First-principles data

formula & symmetry & functional & average Tl Bader charge [e] & average Ge Bader charge [e] & average Br Bader charge [e] \\
\hline
TlGe$_3$Br$_7$ & C2/m, #12 & r2SCAN+rVV10 & 0.74 & 1.01 & -0.54 \\